Formula	System	Functional	Remark	¹⁷O Fermi contact term [MHz]	Electron–nuclear dipolar coupling constant T for ¹⁷O (A∥ = A_iso + 2T) [MHz]
m-HfO2	Ca dopant on a Hf site adjacent to a Nb dopant on a Hf site, charge -2, spin 1/2, about C1 symmetry, nucleus: O with 1 Hf at 1.98 Å, 1 Nb at 1.99 Å and 1 Ca at 2.33 Å, 1.99 Å from the atom with the most spin	r2SCAN on HSE06 geometries	in a test radical the isotropic part was over 25% off the all-electron value	-0.51	-4.86